Within transition-state theory on optB88-vdW//r2SCAN+rVV10, the reaction C-H* + RuO4 → C-(RuO4·H)* on amorphous SiO2 with 4.1 Si-CH3 per nm² (1.45 nm² cell, gas at 10 Pa) (remark: r2SCAN+rVV10 missed its lab check on sticking probabilities; a lower, reacted state exists; may include the release of crowding strain; one patch of a glass that a learned potential made; the slab may have a lower form) is found to have an Arrhenius parameter E$_{a}$ for the rate constant from the adsorbed state at 250 °C of 1.30 eV, a log10 of the rate constant from the adsorbed state in s⁻¹ at 250 °C of -0.9, a log10(k$_{rev}$/s⁻¹) at 250 °C of -2.4 and a lg(r$_{f}$ / s⁻¹) per site, reverse reaction excluded, T = 250 °C of -6.7.
The reaction N-H* + SiMe3(OMe) → N-SiMe3* + MeOH (SiMe3(OMe) = methoxytrimethylsilane) on a-Si$_{3}$N$_{4}$ surface bearing 4.3 NH$_{2}$ groups and 4.3 NH groups per nm² (in-plane cell area 1.16 nm², pressure of the gas 10 Pa) was studied in transition-state theory on optB88-vdW//r2SCAN+rVV10 (remark: r2SCAN+rVV10 missed its lab check on sticking probabilities; a higher saddle may lie on the way; its edge-sharing tetrahedra may be unusually reactive; one patch of a glass that a learned potential made; the slab has a lower form), where its Arrhenius parameter E$_{a}$ for the rate constant from the adsorbed state at 250 °C equals 1.30 eV, its log10 of the rate constant from the adsorbed state in s⁻¹ at 250 °C equals -2.2, its log10(k$_{rev}$/s⁻¹) at 250 °C equals 3.9 and its log10 of the probability of reaction per gas-surface collision at 250 °C equals -12.6.